With r²SCAN, we obtain for Bi2ZnRhO6 (R3) a ΔEf of -1.20 eV/atom.